According to PET-OMat-S (machine-learned potential), FeCo2NiPd in P-1 (P-1 order with 60% unlike pairs) has an energy relative to the P-1 ordering with 80% unlike pairs of 10.37 meV atom⁻¹.